formula & system & functional & remark & result \\
\hline
α-cristobalite SiO2(101) with 4.9 single silanols per nm² & C atom (in C7H12NZr; bonded to H, 2 C and Zr; one of 5 alike) of the adsorbed product of the step O-Zr(C5H5)(NMe2)2* → O-ZrH(C5H5)(NMe2)* + MeN=CH2 (earlier: ZrCp(NMe2)3 binds at O-H and loses NMe2 as HNMe2), coverage 0.61 per nm² & r2SCAN ΔSCF on r2SCAN+rVV10 geometries & not checked against measurements; the product may have lower forms & core-level C 1s binding-energy shift (relative to C bonded to H, 2 C and Zr in gaseous ZrCp(NMe2)3) 0.55 eV; initial-state part of the C 1s shift (relative to C bonded to H, 2 C and Zr in gaseous ZrCp(NMe2)3) 1.05 eV; final-state (screening) part of the C 1s shift (relative to C bonded to H, 2 C and Zr in gaseous ZrCp(NMe2)3) -0.50 eV \\
bare α-Al2O3(0001) & C atom (bonded to 2 F and C, and to O of the surface) of intact adsorbed hexafluorobutadiene, coverage 0.73 per nm² & PBEsol ΔSCF on r2SCAN+rVV10 geometries & not checked against measurements & ΔBE(C 1s) vs. C bonded to 2 F and C in C4F6(g) 0.53 eV \\